Computed values

Formula & Case & Method & Remark & Result \\
\hline
water attack on the Si-O linkage in the SiF$_{3}$-OSiH$_{3}$ cluster (a model of SiO$_{2}$), assisted by acetic acid, in aqueous solution & 3 further explicit waters, etchant at 1 mol/L, an alternative to the lowest path found, associative path & ωB97M-V/C-PCM//B3LYP-D4 & this method missed its lab check; rough, as a constrained structure stands in for a saddle & Gibbs free energy barrier at 25 °C (largest rise from the reactants or any preceding minimum) 37.9 kJ/mol \\
aqueous cleavage of the Si-C bond of Si(OH)2-CH2 in the ring Si(OH)2CH2(SiH2CH2) (a cluster model of SiC or SiCO) by water & 3 further explicit waters, in pure water, direct path with no adduct & r2SCAN-D4/SMD//B3LYP-D4 & this method missed its lab check & Gibbs free energy barrier at 25 °C (largest rise from the reactants or any preceding minimum) 111.6 kJ/mol; log10 of the Eyring rate constant per bond (s⁻¹) in pure water at 25 °C -6.8 \\
the aqueous oxidation of the In-As bond of InCl2(H2O)-AsH2 (a cluster model of InAs) by H2O2 & 3 further explicit waters, etchant at 1 mol/L, an alternative to the lowest path found, one-step oxidation & ωB97M-V/SMD//B3LYP-D4 & this method missed its lab check; a closed shell was kept, though an open one is lower; probably too high, as this functional overestimates saddles with a long O-O bond; the metal has fewer neighbors than in many solids, so may react far more easily than its film; the metal may hold too few waters; ωB97M-V's barriers on metals are below measured ones & Gibbs free energy barrier at 25 °C (largest rise from the reactants or any preceding minimum) 132.1 kJ/mol \\
wet-etch step in which aqueous F⁻ breaks the Si-O bond of the SiO$_{2}$ cluster model Si(OSiH$_{3}$)(OH)$_{2}$-OSiH$_{3}$ & 1 further explicit water, etchant at 1 mol/L, associative path & LC-ωPBE-D3(BJ)/SMD//B3LYP-D4 & this method missed its lab check; with so few waters the barrier may be far off & Gibbs free energy barrier at 25 °C (largest rise from the reactants or any preceding minimum) 53.9 kJ/mol; log10 of the pseudo-first-order Eyring rate constant per bond in s⁻¹ at 25 °C and 1 mol/L etchant 3.4 \\